First-principles data

compound  symmetry  system  method  remark  axial ⁴⁷Ti hyperfine coupling b (A∥ = a + 2b) [MHz]
AlN (aluminum nitride)  -  Al-site Ti adjacent to Al-site Be (Ti_Al–Be_Al), charge -1, spin 1/2, about Cs symmetry, nucleus: Ti with 5 N at 1.91 to 2.74 Å, part of the defect and with the most spin  HSE06  transition-metal guests' couplings missed their lab check; the orbital term is left out, and may be large  16.0
HfZrO4  Pc  La on Zr's site next to Ti on Hf's site, polar orthorhombic phase, Hf and Zr in alternate (001) planes, charge -2, spin 1/2, about C1 symmetry, nucleus: Ti with 7 O at 1.92 to 2.48 Å, part of the defect and with the most spin  HSE06  transition-metal guests' couplings missed their lab check; the orbital term is left out, and may be large  16.6
4H-silicon carbide  -  Si-site Ti adjacent to Si-site Be (Ti_Si–Be_Si), 4H polytype, charge 0, spin 1, on the hexagonal site of Si and the quasi-cubic site of Si, about Cs symmetry, nucleus: Ti with 4 C at 1.99 to 2.06 Å, part of the defect, 4.33 Å from the atom with the most spin  HSE06  transition-metal guests' couplings missed their lab check; the orbital term is left out, and may be large  -1.95
rutile TiO2  P42/mnm  Mo on Ti's site, charge -1, spin 3/2, about D2h symmetry, nucleus: Ti with 6 O at 1.90 to 2.01 Å, 2.95 Å from the atom with the most spin, mean of 2 alike  PBEsol on HSE06 geometries  hardly checked against measurements for such a metal; the orbital term is left out, and may be large  -0.30